Crystal	Symmetry	Functional	Modulus of rigidity (G) [GPa]	Modulus of elasticity in tension [GPa]
ThSc8N9	No. 164	r2SCAN	151	364